{"compound": "isolated slab with 8 metal-atom layers built from bulk P21/c Hf₀.₅Zr₀.₅O₂ in the (011) orientation", "system": "Hf and Zr ordered on alternate planes, bare slab biaxially strained by +3%", "method": "r2SCAN+rVV10", "remark": "not checked against measurements", "effective coordination number in cation layer 1 (counted from the face with the higher vacuum level)": 4.9, "effective coordination number in cation layer 2 (counted from the face with the higher vacuum level)": 6.3, "effective coordination number in cation layer 3 (counted from the face with the higher vacuum level)": 6.5, "effective coordination number in cation layer 4 (counted from the face with the higher vacuum level)": 6.6, "effective coordination number in cation layer 5 (counted from the face with the higher vacuum level)": 6.6, "effective coordination number in cation layer 6 (counted from the face with the higher vacuum level)": 6.6}
{"compound": "a free-standing (111) film of 5 cation layers cut from polar orthorhombic (Pca21) ZrO2", "system": "polar axis c, at -3% biaxial strain, with 1 × (OH⁻ added on the positive face and H⁺ added on the negative face) per 43 Å² cell", "method": "r2SCAN+rVV10", "remark": "not checked against measurements", "effective coordination number in cation layer 1 (counted from the polarization's positive face)": 6.1, "effective coordination number in cation layer 2 (counted from the polarization's positive face)": 6.7, "effective coordination number in cation layer 3 (counted from the polarization's positive face)": 6.8, "effective coordination number in cation layer 4 (counted from the polarization's positive face)": 6.7, "effective coordination number in cation layer 5 (counted from the polarization's positive face)": 5.9}